uncovered TiN(100) vs. amorphous Si3N4 functionalized with NH2 at 4.3/nm² and NH at 4.3/nm², initial uptake of (1-ethyl-1,4-cyclohexadiene)(ethylbenzene)ruthenium after the inhibitor acetylacetone (enol) (100 Pa; a full layer wherever it stays), precursor pressure of 10 Pa by transition-state theory on optB88-vdW//r2SCAN+rVV10 (no better than guessing on published processes) (remark: r2SCAN+rVV10 missed its lab check on sticking probabilities; first steps on ideal surfaces, not a film's selectivity; one patch of a glass that a learned potential made; the slab has a lower form; this approach missed its lab check on selectivity; uptake on Si3N4 is rough; uptake on TiN(100) may be too low) → decimal log of the ratio of uptake rates on TiN(100) and on Si3N4 at 150 °C -30.5, decimal log of the ratio of uptake rates on TiN(100) and on Si3N4 at 250 °C -25.0, decimal log of the ratio of uptake rates on TiN(100) and on Si3N4 at 350 °C -21.2